Within r²SCAN+D3(BJ), In2AlNSb2 in I-4m2 (remark: doubtful: it includes the strain energy of another functional's geometry) is found to have an E_form of 0.06 eV per atom. Within PBE+D3(BJ), NbMoSe2S2 in P3m1 (4 + 4 superlattice) is found to have a mean atomic volume of 19.1 Å^3/atom.